Simulation summary

GGA-PBEsol gives hexagonal Cs₃CuO (space group P6₃/mmc) a conduction-band effective mass of 0.53 m_0.
SCAN predicts that a 2D sheet of rhombohedral InGaS₂ (space group R3m) (2 layers) has a conduction-band effective mass of 0.22 m_0.
GGA-PBEsol gives cubic MgZnAl₄O₈ (space group F-43m) a conduction-band effective mass of 0.36 m_0.
LDA predicts that MgCdZnO3 (space group P3m1) has a conduction-band effective mass of 0.18 m_0.
r²SCAN predicts that tetragonal Na₄Ag₄SeSTe₂ (space group I4mm) has a conduction-band effective mass of 0.13 m_0.
r2SCAN+rVV10 gives monoclinic WMoSe₄ (space group C2/m) (remark: doubtful) a conduction-band effective mass of 0.57 m_0.
revTPSS gives tetragonal Si₅GeN₈ (space group I-4) a conduction-band effective mass of 0.62 m_0.
vdW-DF-cx predicts that monoclinic Sn₂GeZnO₄ (space group Pm) has a conduction-band effective mass of 0.59 m_0.